Simulation summary

Task: estimate the r2SCAN on HSE06 geometries result for Va(Si)-H(i) in elemental silicon-I (charge -1, spin 1, about C3v symmetry, nucleus: Si with 4 Si at 2.36 Å, 3.95 Å from the atom with the most spin, mean of 3 alike) (remark: the ground state is unsure).
Answer: net spin on the atom (in its Voronoi cell) 0.024 electrons